DFT results

CaInAl (P6̄m2)
functional: r²SCAN
density of electronic states at ε_F: 0.41 per eV per atom

Ti3Al5 (P4/mmm)
functional: r²SCAN
density of electronic states at ε_F: 0.61 per eV per atom

Ca2GaGeAs (P21/m)
functional: r2SCAN+rVV10
density of electronic states at ε_F: 0.022 per eV per atom

FeRh₆Ir₅ (Immm)
functional: r²SCAN
density of electronic states at ε_F: 0.99 per eV per atom